DFT (PBEsol) gives YMnAl [P4/nmm] a net moment of 0.79 μB per atom. DFT (PBE) gives Nb₃V₃Fe₅Zn [R3m] a net moment of 0.57 μB per atom. DFT (PBEsol) predicts that β-Fe₂PO₅ (uniaxial [001] strain of +1.6%) has a net moment of 0.00 μB per atom. BLYP predicts that V₂Ir₃Cu₃ [P4̄m2] has a net moment of 0.21 μB per atom. WC predicts that Ta4MoWCo2 [P4/mmm] (+2.25% biaxial strain in the (110) plane) has a net moment of 0.26 μB per atom. DFT (PBE) predicts that Ni3Fe [Fm-3m] has a net moment of 1.09 μB per atom. In the lab, Ni3Fe (Cu3Au type, Pm-3m) shows a saturation moment per atom of 1.2 μB (0 K, ordered state). DFT (r2SCAN) gives Li₅Co₂Fe₅O₁₂ [C2] a net moment of 1.29 μB per atom. DFT (PBEsol) gives Li₂V₂O₃Te₃ [R3] (in the unit cell of Li₂Nb₂O₃Te₃) a net moment of 0.35 μB per atom. LAK gives Mn₃SnN [R3̄m] ((0001) biaxial strain, ε = +0.5%) a net moment of 0.00 μB per atom. As measured, unstrained Mn3SnN (perovskite, Pm-3m) has a saturation moment per atom of 0.396 μB (ferromagnetic, per Mn atom). DFT (PBEsol) predicts that GdFe₂Ge₂ [I4/mmm] (remark: doubtful: the run may have ended in a false, metastable or unconverged electronic or spin state) has a net moment of 1.29 μB per atom. DFT (PBE) predicts that CdMnS2 [C2/m] (+1% biaxial strain in the (001) plane) has a net moment of 0.00 μB per atom. DFT (PBEsol) gives NiPt₆Si [P4/mmm] a net moment of 0.00 μB per atom. DFT (PBEsol) gives spinel CdCr₂O₄ [Fd3̄m] a net moment of 0.86 μB per atom. DFT (PBEsol) predicts that HfMoTi2O8 [C2/m] has a net moment of 0.16 μB per atom. PBE+D3(BJ) gives VSnSe₄ [P3̄m1] a net moment of 0.19 μB per atom. DFT (PBE) predicts that Sr₂RuPbO₆ [I4/m] (in the unit cell of Sr₂RuSnO₆) has a net moment of 0.21 μB per atom. DFT (PBE) gives Sr₃Ni₃SbAs₂ [I4₁md] a net moment of 0.00 μB per atom. AM05 predicts that B20 MnSi [P2₁3] (uniaxial [111] strain of +1.6%) has a net moment of 0.44 μB per atom. Experimentally, unstrained MnSi (B20, P213) has a saturation moment per atom of 0.2 μB (spontaneous moment per Mn; helimagnetic in zero field). TPSS predicts that fcc Fe [Fm3̄m] (remark: not the ground state) has a net moment of 2.52 μB per atom. Experimentally, Fe (fcc, Fm-3m) has a saturation moment per atom of 2.5 μB (film, metastable fcc, epitaxial, high-spin, lattice constant 3.65 A). DFT-LDA gives CaMn2SbBi [P3m1] (+1.6% uniaxial strain along [11-20]) a net moment of 0.00 μB per atom. DFT (PBEsol) gives BaTi₂HfO₆ [R32] a net moment of 0.14 μB per atom. DFT-LDA gives Cr₄OS₃I₄ [Pmm2] a net moment of 1.00 μB per atom. PW91 gives a free-standing 2D crystal of VS₂ (+2.4% in-plane biaxial strain) (remark: doubtful) a net moment of 0.18 μB per atom. PBE+U predicts that TiFeRuO₅ [P1̄] has a net moment of 0.25 μB per atom.